Simulation summary

Task: estimate the HSE06+D3(BJ) result for C14H9I (space group #62) (at 3 GPa).
Answer: calculated energy band gap 3.17 eV

Task: estimate the PET-OMAD-S (machine-learned potential) result for Al2In2NPAs2 (space group #5).
Answer: E_form -0.30 eV per atom

Q: What does B3PW91 give for C6H8N10O10 (space group #2) (+1.6% biaxial strain in the (010) plane, other dimensions held)?
A: The calculated energy band gap is 3.97 eV.

Q: What does r2SCAN give for PdCu4 (space group #71)?
A: The E_form is -0.06 eV per atom.